DFT results

Task: estimate the r2SCAN meta-GGA result for an O atom (bonded to 1 Ga and 2 Zn; 1.76 Å from the defect) at interstitial H (charge +1; as a hydroxyl; nearest metals Ga at 2.4 Å, Ga at 2.5 Å, Zn at 2.9 Å, Zn at 3.1 Å and Ga at 3.2 Å) in low-density a-InGaZnO4 (ρ = 5.24 g/cm³) (remark: such values missed their lab check; a learned potential made the glass).
Answer: quadrupole coupling C_Q of ¹⁷O 3.29 MHz and field-gradient asymmetry η 0.61